The reaction O-H* + MoCl5 → O-MoCl4* + HCl at a full inhibitor layer of butylphosphonic acid (bound by BuPO3H2 + OH* → PC4H10O3* + H2O; 3.3 per nm²) on amorphous HfO2 with 6.7 OH per nm² (1.19 nm² cell, gas at 10 Pa) was studied in transition-state theory on r2SCAN+rVV10 (remark: not checked against measurements; a higher saddle may lie on the way; an unconfirmed saddle; one patch of a glass that a learned potential made; with estimated vibrations), where its activation energy for reaction out of the adsorbed state from the Arrhenius equation at 400 °C equals 0.69 eV, its log10 of the frequency factor for reaction of the adsorbed molecule in s⁻¹ at 400 °C equals 11.8, its log10(k/s⁻¹) from the adsorbed state at 400 °C equals 6.6, its log10 of the rate constant of the reverse reaction in s⁻¹ at 400 °C equals 9.4 and its base-10 logarithm of the reactive sticking coefficient, 400 °C equals -6.7.